First-principles data

Q: What does ωB97M-V//ωB97X-D3(BJ) give for gaseous Pt(MeCp)Me (name: methyl(methylcyclopentadienyl)platinum) (remark: a ground state's spin is unsure)?
A: The electronic energy of the triplet relative to the singlet is 0.14 eV.

Task: estimate the B2GP-PLYP-D3(BJ)//ωB97X-D3(BJ) result for gaseous La(SH) (name: (sulfanyl)lanthanum).
Answer: electronic energy of the triplet relative to the singlet 0.13 eV

Q: What does ωB97M-V//ωB97X-D3(BJ) give for gaseous CI2 (name: diiodomethylene)?
A: The electronic energy of the triplet relative to the singlet is 0.38 eV.

Task: estimate the r2SCAN-D4//ωB97X-D3(BJ) result for gaseous Ir(NMe2)2⁻ (singlet, anion of: bis(dimethylamido)iridium).
Answer: electronic energy of the triplet relative to the singlet 0.53 eV